Computed values

Task: estimate the LDA result for Bi2Ge2O7 in C2/m (at 12 GPa).
Answer: atomic volume 12 Å³ per atom

Task: estimate the rMS-RPBEl result for trigonal potassium hexahydridosilicate.
Answer: atomic volume 15 Å³ per atom

Q: What does PET-MAD-S 1.6 (machine-learned potential) give for HfAu₄Si in Cmmm, no. 65?
A: The atomic volume is 18 Å³ per atom.

Task: estimate the HSE06 result for TiNbGa2As2 in P4mm.
Answer: atomic volume 17 Å³ per atom